{"formula": "Ag5Ni", "sg": "Cmmm, orthorhombic", "xc": "DFT-PBEsol", "ΔE_f [eV atom⁻¹]": 0.11}
{"formula": "YRu2Hg3", "sg": "P6/mmm", "xc": "PBEsol+DMFT", "highest long-lived on-site d-electron moment in the paramagnetic (PM) phase [Bohr magnetons]": 0.419, "highest instantaneous on-site magnetic moment of the d electrons [Bohr magnetons]": 1.532, "effective mass enhancement": 1.388}